PBE predicts that CoLiNaO4Ti (space group Cm, #8) (remark: doubtful: the cell and its end members may not have kept one structure) has an energy of mixing from NaLiCo2O4 and NaLiTi2O4 in the C2/m structure of -73.58 meV/atom.